Q: What does r2SCANh give for In2PbGeTe2 (Cm) (+3% biaxial strain in the (001) plane)?
A: The calculated band gap is 0.0 eV.

Q: What does mBJ give for Pt2SSe (P-4m2, no. 115) (uniaxial [110] strain of -1%)?
A: The calculated band gap is 0.6 eV.

Task: estimate the GLLB-SC result for K2NiF4-type Ca2SiO4 (under biaxial strain of +2% in the (100) plane).
Answer: calculated band gap 8.0 eV

Q: What does DFT (PBEsol) give for Rb2CdZnBi2 (P-6m2) (on the lattice of Rb2CdZnSb2)?
A: The calculated band gap is 0.0 eV.